Computed values

[PBE0-D3(BJ)//ωB97X-D3(BJ)] the gas-phase ligand exchange Co(acac)2 + SiH2Cl2 → Co(acac)Cl + SiH2ClOC(CH3)(CHC(CH3)(O)), acac: acetylacetonate (remark: not checked against measurements; the saddle lies below the separated products): 298 K activation enthalpy along the spin-quartet route from the free reactants = 25.0 kJ/mol
[LC-ωPBE-D3(BJ)/SMD//B3LYP-D4] the aqueous cleavage of the Ge-F bond of Ge(OH)3-F by HF, 3 further explicit waters, etchant at 1 mol/L, an alternative to the lowest path found, associative path (remark: this method missed its lab check): ΔG‡(25 °C, largest rise from reactants or any earlier minimum) = 42.8 kJ/mol
[HSE06 on r2SCAN geometries] amorphous ternary oxide containing gallium and zinc in a mole ratio of 1 to 2, O atom (bonded to 4 Zn; 3.43 Å from the defect) at interstitial H (charge +1; as a hydroxyl; nearest metals Ga at 2.4 Å, Zn at 2.4 Å, Zn at 2.5 Å, Zn at 2.9 Å and Zn at 3.0 Å) (remark: such values missed their lab check; a learned potential made the glass; includes a lasting rearrangement of the glass; the sign means little, as η is near 1): oxygen-17 quadrupolar coupling C_Q = -1.49 MHz
[r2SCAN on r2SCAN+rVV10 geometries] adsorbate-free Mo (110) facet, surface Mo atom (bonded to 10 Mo, and to F of the adsorbate; level with the adsorbate-free surface's top heavy atom; one of 5 alike) beside reacted SF4 (split into S (on Mo) and 4 × F (on Mo)), coverage 0.89 per nm² (remark: other products may be lower): initial-state Bader charge of Mo (no core hole) = 0.23 e, Mo Bader charge (core-hole state, incl. hole charge) = -0.20 e, peak-to-peak variation of the initial-state molybdenum 3d5/2 shift among like atoms = 0.16 eV
[LAK on r2SCAN geometries] amorphous phase of In-Ga-Zn-O with 2:1:1 cation stoichiometry, In atom (bonded to 5 O; 3.65 Å from the defect) at an O vacancy with one H 2.3 Å away (charge -1; as H on metal; the missing O was bonded to 1 In and 2 Ga; the metals nearest to the vacant site are Ga at 1.7 Å, In at 1.7 Å, Ga at 2.2 Å, Zn at 3.2 Å and In at 3.2 Å) (remark: such values missed their lab check, which had only other elements; a learned potential made the glass; it may ionize in a larger cell; metals trap two of the electrons, and in HSE06 such forms are almost never as stable as charge +1): ¹¹⁵In NQCC (C_Q) = -337 MHz
[HSE06] rhombohedral LaAlO3 (space group R-3c), Rh on Al's site: nearest-neighbor Rh-O distance (charge state -1) = 2.03 Å, displacement of Rh from the lattice site in charge state -1 = 0.00 Å, nearest-neighbor Rh-O distance (charge state -2) = 2.16 Å, displacement of Rh from the lattice site in charge state -2 = 0.01 Å
[r2SCAN+rVV10] amorphous-phase InGaZnO4, one N2 molecule, at one cell's bottleneck, in a ring of 4 In, 2 Zn and 6 O atoms, centred 1.84 Å from the nearest atom of the undisturbed glass, closest contact N to Zn 2.06 Å, at the transition state (remark: a learned potential made the glass; bonds of the glass change; a lower path may be missing): harmonic vibrational frequency of the guest's highest mode with the glass atoms frozen = 2390 1/cm, 2nd highest harmonic normal-mode frequency of the gas species with the glass network fixed = 380 1/cm, 3rd highest harmonic vibrational wavenumber of the guest in the rigid glass = 350 1/cm, 4th highest harmonic frequency of the guest (host atoms fixed) = 270 1/cm, 5th highest harmonic frequency of the guest (host atoms fixed) = 200 1/cm
[finite-field PBEsol] 2×1-reconstructed (100) face of germanium with each row consisting of identically oriented OH–Ge–Ge–H dimers, those unreacted Ge-H bonds that were held in place (3 per cell) around the step O-H* + Hf(NMe2)4 → O-Hf(NMe2)3* + HNMe2, 1.3 nm² cell (remark: not checked against measurements; another conformer than in r2SCAN+rVV10; the product may have lower forms; each bond is taken as a local mode): post-reaction IR intensity summed over their stretching modes, with the field perpendicular to the surface = 48 km/mol
[binary-encounter-Bethe (BEB) theory on Hartree-Fock orbitals with an ωB97M-V threshold] gaseous Rh(CO)(NO), name: carbonyl(nitrosyl)rhodium (remark: not checked against measurements; its ionization threshold is unsure): total EI cross section (10 eV) = 0.271 Å², total EI cross section (12 eV) = 0.882 Å²
[PBEsol] NiSi2 (space group Fm-3m), randomly placed Cu atoms on Si sites, 2.9 per 100 lattice sites, or 4% of the Si sites: minimum interatomic distance r_min for Cu-Cu pairs = 2.66 Å, d_min(Cu–Ni) = 2.44 Å, d_min(Cu–Si) = 2.51 Å, minimum interatomic distance r_min for Ni-Ni pairs = 3.59 Å, d_min(Ni–Si) = 2.23 Å, minimum interatomic distance r_min for Si-Si pairs = 2.61 Å
[HSE06-D3(BJ)//r2SCAN+rVV10] β-Si3N4(0001) terminated with 6.0 NH2 and 6.0 NH groups per nm², reaction N-Ta(NH2)(NMe2)3* + NH3 → N-Ta(NH2)2(NMe2)2* + HNMe2 (co-reactant's ligand exchange; following N-H* + Ta(NMe2)5 → N-Ta(NMe2)4* + HNMe2 and then N-Ta(NMe2)4* + NH3 → N-Ta(NH2)(NMe2)3* + HNMe2; the grafted Ta is bonded to one NH of the surface), 1.50 nm² cell: post-reaction slab LUMO (vs. vacuum, any volatile product removed) = -0.91 eV
[r2SCAN+rVV10//rev-vdW-DF2] reaction CH2C(C)CH* → CH2CC* + CH* on Al-terminated D0₂₃-ZrAl3(110) (remark: not checked against measurements): reaction energy with each species adsorbed separately = 0.43 eV
[rev-vdW-DF2//r2SCAN+rVV10] clean InN(0001)-2×2 with In adatoms, reaction Ga(CH3)3(g) → Ga(CH3)2* + CH3* (dissociative adsorption; Ga(CH3)2 goes to the In adatom and CH3 to the In rest atom) at an adatom and the nearest rest atom (bare In and bare In), 1.30 nm² cell (remark: not checked against measurements; its electronic state is in doubt): overall reaction energy, from the separated reactants to the product = -0.95 eV
[DD-r2SCAN] zinc blende GaP, interstitial hydrogen, net spin 1 μB at charge 0 and 0 μB at charge -1, in a metastable form at charge 0 (remark: one charge is never the lowest (negative U)): (0/-) level relative to the valence band maximum = 0.77 eV, (0/-) level's depth below the conduction band minimum = 1.58 eV
[PBEsol on r2SCAN+rVV10 geometries] rock-salt MgO with 1 Ti and 2 Li on Mg sites in a 16-formula-unit supercell, lowest arrangement found, stress-free, space group I4/mmm, pseudocubic axes a ≤ b ≤ c (remark: not checked against measurements): site-averaged aa component of the Li Born effective charge tensor = 1.06 e, site-averaged b-axis Born effective charge of lithium = 1.21 e, average Born effective charge of Li along the c axis = 1.21 e, site-averaged aa component of the Mg Born effective charge tensor = 2.02 e, site-averaged b-axis Born effective charge of magnesium = 1.96 e, average Born effective charge of Mg along the c axis = 1.96 e
[LAK on r2SCAN geometries] amorphous In-Ga-Zn oxide (In:Ga:Zn = 10:1:1), In atom (neighbours O at 2.08, 2.10, 2.17, 2.18, 2.26 and 2.27 Å; nearest metal Zn at 3.01 Å; 2.6 Å from the defect) at interstitial H (charge +1; as a hydroxyl; nearest metals In at 2.6 Å, In at 2.6 Å, Zn at 2.7 Å, In at 2.8 Å and In at 3.3 Å) (remark: such values missed their lab check, which had only other elements; a learned potential made the glass): ¹¹⁵In NQCC (C_Q) = -204 MHz, electric-field-gradient (EFG) asymmetry η = 0.42
[r2SCAN] trigonal YOF, interstitial palladium (remark: this charge state isn't settled): Bader charge on Pd for defect charge state q = +2 = 0.73 e
[PBEsol] Q³ α-cristobalite SiO2(101) surface (4.9 SiOH nm⁻²), band of the bend of OH bonded to Hf (mixed with the torsion of OH bonded to Si; one mode per cell) at the reacting site after the step O-HfCl3* + H2O → O-HfCl2(OH)* + HCl (earlier: HfCl4 binds at O-H and loses Cl as HCl), 1.6 nm² cell (remark: not checked against measurements; the product may have lower forms; less sure, as it couples to atoms that were held; rough, from few k-points): IR intensity per cell summed over both in-plane directions = 450 km/mol
[r2SCAN] one additional Cl atom incorporated in an amorphous Ta75Si25 matrix, mean over cells, at the highest saddle of the easiest endless path (remark: a learned potential made the glass): d_min(Cl–host) = 2.33 Å, Cl coordination number = 5
[HSE06 ΔSCF] Al2O3 layer on the (001) surface of germanium, Al atom (bonded to 5 O at 1.76 to 2.08 Å; 3.6 Å from the defect's centre; 4.5 Å into the amorphous Al2O3 from the interface) at an O vacancy (charge +2; 3.5 Å into the amorphous Al2O3 from the interface) in a stack (remark: atoms' shifts narrowly missed their lab check; one small model of the interface; includes a wider rearrangement of the stack; the frozen core made Al's shifts 12% off in test molecules): Al 2p XPS peak shift toward higher binding energy from the average position inside the amorphous Al2O3 before the defect is introduced = 1.14 eV
[r2SCAN] amorphous phase of In-Ga-Zn-O with 1:4:1 cation stoichiometry, O atom (bonded to 3 Ga; 3.91 Å from the defect) at interstitial H (charge +1; as a hydroxyl; nearest metals Ga at 2.4 Å, Ga at 2.4 Å, Zn at 2.4 Å, Ga at 2.8 Å and Zn at 3.1 Å) (remark: not checked against measurements; a learned potential made the glass; without the cell's charged background, about 0.2 eV higher per unit of positive charge; with the core hole its sign may differ): initial-state ΔBE(O 1s) vs. the O mean in the defect-free film = 0.16 eV, O 1s BE shift (initial state only, same atom, defective minus pristine) = 0.19 eV
[LC-ωPBE-D3(BJ)/SMD//B3LYP-D4 with no outer waters and a literature proton hydration energy] [MoOF(OH)3(H2O)]⁻/[MoF(OH)5]²⁻ redox couple in water (remark: the same calculation in ωB97M-V/SMD missed its lab check; the method's mean absolute error on like measurements is 0.44 V): E°_red (vs. SHE) = -1.24 V
[BEEF-vdW on rev-vdW-DF2 geometries] Ir(111) (clean surface), ordered monolayer of the amine C6H7N (R-NH2 → RNH2*, R = phenyl) (remark: this kind of calculation missed its lab check; at one density or more, not every molecule is bonded to the surface): most favourable monolayer density in terms of energy per molecule (of 3.93, 4.49 and 5.24) = 4.49 molecules/nm²
[r2SCAN-D4/SMD//B3LYP-D4] aqueous cleavage of the Si-H bond of SiH(CH3)2-H (a cluster model of hydrogen-rich SiC or SiCO) by water, 3 further explicit waters, in pure water, direct path with no adduct (remark: this method missed its lab check): ΔG‡(25 °C, largest rise from reactants or any earlier minimum) = 129.5 kJ/mol, log10 of the reaction rate per bond in 1/s from the Eyring equation for pure water at 25 °C = -9.9
[optB88-vdW//rev-vdW-DF2] adsorbed AlCl on Al/Cu-terminated θ-CuAl2(101), 1.41 nm² cell (remark: not checked against measurements; lies above a mixture of thinner and denser layers in rev-vdW-DF2): mean adsorption energy (per adsorbate, negative for favorable adsorption) at a surface density of 2.8 nm⁻² = -1.86 eV
[r2SCAN] Fe_Ga defect near the interface of Si3N4 with the polar faces of GaN, 3.2 Å into the GaN from interface 1, the Ga face, (0001), of GaN against Si3N4 (remark: one site in one model; shallow levels aren't counted): stable charge state q at E_F = E_V (GaN) = 0.00 e, stable defect charge state at E_F = E_C of GaN = -1 e
[r2SCAN] amorphous ternary oxide containing gallium and zinc in a mole ratio of 5 to 1, Ga atom (bonded to 4 O at 1.82 to 1.87 Å) (the higher in coupling of 2 such), defect-free, quenched sample 7 (remark: such values missed their lab check; a learned potential made the glass): ⁷¹Ga quadrupolar coupling constant C_Q = 18.4 MHz, electric-field-gradient (EFG) asymmetry η = 0.35
[r2SCAN on r2SCAN+rVV10 geometries] TiO2(001) (anatase, hydroxylated, terminal OH at 4.7 nm⁻²), N atom (bonded to 2 C and Hf; one of 2 alike) of intact adsorbed HfCp(NMe2)3, coverage 0.78 per nm² (remark: the real surface's full reconstruction is left out; at best metastable, as a reacted form is lower): initial-state Bader charge of N (no core hole) = -1.27 e, N Bader charge (core-hole state, incl. hole charge) = -1.19 e, adsorbate Bader electron gain in the core-hole state (overstates charge transfer) = 0.11, peak-to-peak variation of the initial-state nitrogen 1s shift among like atoms = 0.14 eV
[DD-r2SCAN] alpha-Al2O3 (space group R-3c), hafnium at the aluminum position adjacent to nitrogen at the oxygen position, in its lowest form at each charge (remark: not checked against measurements): (0/-) level relative to the valence band maximum = 8.61 eV, rate of change with pressure of E_T − E_V for the (0/-1) level = 14 meV/GPa, rate of change with pressure of E_C − E_T for the (0/-1) level = 37 meV/GPa
[HSE06] interstitial oxygen near the 4H-SiC(11-20)/SiO2 interface, 1.0 Å into the amorphous SiO2 from interface 2, bonded to 2 Si at charge +2, bonded to 2 Si at charge -2 (remark: one site in one model; a metastable level; its rebonding leaves an atom further out short of a bond; this method missed its lab check): (-1/-2) charge transition level above the VBM of 4H-SiC = 1.82 eV, E_C − ε(-1/-2) of 4H-SiC = 1.32 eV, (-1/-2) charge transition level above the VBM of amorphous SiO2 = 3.95 eV, E_c − E(-1/-2), amorphous SiO2 = 3.53 eV
[ωB97M-V//ωB97X-D3(BJ)] protolytic elimination of HCl from RuCl4 + N2H4 to form Ru(NH2NH)Cl3 in the gas phase (remark: this method missed its lab check on activation energies; the saddle lies below the separated products; a ground state's spin is unsure): ΔH‡(298 K) relative to separated reactants on the triplet surface = -64.2 kJ/mol
[HSE06 ΔSCF on r2SCAN+rVV10 geometries] clean (111) facet of bixbyite-structured Y2O3, surface Y atom (bonded to 5 O, and to O of the adsorbate; 0.8 Å below the adsorbate-free surface's top heavy atom) beside reacted acetylacetone (enol) (split into C5H7O2 (on Y) and H (on O)), coverage 0.52 per nm² (remark: its lab check passed, but had no case like this; other products may be lower; less sure for a transition metal in a compound): XPS chemical shift of Y 3d5/2 from the substrate component = 0.37 eV